1. a-InGaZnO4 model prepared by cooling at 3 K/ps, In atom (bonded to 4 O and 1 H; to 4 O without the defect; 1.85 Å from the defect) at an O vacancy holding one H (charge -1; as H on metal; the missing O was bonded to 2 Ga and 1 Zn; nearest metals Zn at 1.4 Å, Ga at 1.4 Å, Ga at 2.0 Å, Zn at 3.4 Å and Zn at 3.7 Å): r²SCAN (remark: such values missed their lab check, which had only other elements; a learned potential made the glass; it may ionize in a larger cell; metals trap two of the electrons, and in HSE06 such forms are almost never as stable as charge +1) ¹¹⁵In quadrupolar coupling constant C_Q 303 MHz, electric field gradient asymmetry parameter 0.41